Calculated properties

| Formula | Symmetry | Case | Functional | Remark | Result |
|---|---|---|---|---|---|
| clean Ru(0001) | - | band of the symmetric Ru-C stretch of CH2 bonded to three Ru (one mode per cell) at the reacting site after the step Me* → CH2* + H* (earlier: Me is adsorbed alone), 1.0 nm² surface cell | GGA-PBEsol | the product may have lower forms | average length of the stretching bonds 2.064 Å |
| β-Si3N4 | P63/m | Hf on Si's site next to P on Si's site, charge -3 | r²SCAN | such values missed their lab check | initial-state Si 2p core-level shift ΔE$_{B}$ with respect to the perfect crystal for the atom at 2.8 Å from the defect centre -2.09 eV; initial-state N 1s core-level shift ΔE$_{B}$ with respect to the perfect crystal for the atom at 2.9 Å from the defect centre -2.28 eV; initial-state N 1s BE shift vs. pristine bulk (one atom at 3.4 Å from the defect center, lower-valued of 2 distinct environments there) -1.11 eV; initial-state N 1s core-level binding energy shift relative to the pristine crystal for an atom 3.4 Å from the defect center (higher value of 2 inequivalent site types at that distance) -0.80 eV; initial-state N 1s core-level shift ΔE$_{B}$ with respect to the perfect crystal for the atom at 3.5 Å from the defect centre -3.53 eV; initial-state Si 2p core-level shift ΔE$_{B}$ with respect to the perfect crystal for the atom at 3.6 Å from the defect centre -1.07 eV |
| MgZnSe2 | P-4m2 | vanadium (V, which isn't a vacancy) on Zn's site, an ordered alloy | DD-RSH-CAM | - | minimum V–Se interatomic distance in charge state +1 2.44 Å; V off-site displacement, q = +1 0.00 Å; minimum V–Se interatomic distance in charge state 0 2.57 Å; V off-site displacement, q = 0 0.13 Å |
| clean Al(111) | - | ordered monolayer of the thiol C11H22S (R-SH → RS* + ½ H2, R = undec-10-enyl) | optB88-vdW on rev-vdW-DF2 geometries | not checked against measurements; a thicker slab binds a little more weakly; a small difference, which magnifies errors | reaction energy per additional molecule as coverage goes from 3.63 to 4.15 nm⁻² (negative if favourable) -2.4 eV; reaction energy per additional molecule as coverage goes from 4.15 to 4.84 nm⁻² (negative if favourable) -1.9 eV |
| a bilayer of H-MoSeTe (Se-Mo-Te from the bottom) in AbA BaB stacking | - | sites lettered from the bottom, anions in capitals | HSE06 on r2SCAN+rVV10 geometries | not checked against measurements | calculated band gap 1.03 eV |
| Re at the coincidence interface of Cu(111) with Ta-terminated WC-type TaN(0001) | - | substituting on the most compressed Cu site, one solute atom per 0.66 nm², matched at 4:3 surface cells, rotated by 30°, TaN strained by -0.6% and -0.6% | r²SCAN | not checked against measurements; an idealized interface, with no sites tried inside the TaN | segregation energy relative to a substitutional site in bulk Cu (negative = favorable segregation) -0.25 eV |
| α-cristobalite SiO2(101) with 4.9 single silanols per nm² | - | surface O atom (bonded to Si, and to Si of the adsorbate; 0.3 Å below the adsorbate-free surface's top heavy atom) beside the adsorbed product of the step O-SiHMe2* + O3 → O-SiMe2(OOOH)* (earlier: SiH2Me2 binds at O-H and loses H as H2), coverage 0.61 per nm² | PBEsol ΔSCF on r2SCAN+rVV10 geometries | its lab check passed, but had no case like this; the product may have lower forms | O 1s BE (vs. E$_{vac}$ of the adsorbate-free surface, one-point calibration to experiment) 537.64 eV; XPS chemical shift of O 1s from the substrate component -0.30 eV |
| amorphous 5:1:3 indium-gallium-zinc oxide | - | O atom (of a hydroxyl; neighbours In at 2.25 Å (which has 3 O), In at 2.27 Å (6 O), In at 2.34 Å (6 O); H at 0.986 Å; 0.99 Å from the defect) at interstitial H (charge -1; as a hydroxyl; nearest metals In at 2.3 Å, Zn at 2.5 Å, In at 2.5 Å, In at 2.7 Å and Zn at 3.0 Å) | r2SCAN ΔSCF | a learned potential made the glass; metals trap two of the electrons, and in HSE06 such forms are almost never as stable as charge +1; includes a lasting rearrangement of the glass; without the cell's charged background, about 0.2 eV higher per unit of positive charge | O 1s core-level binding energy shift relative to the O average in the defect-free film 1.08 eV |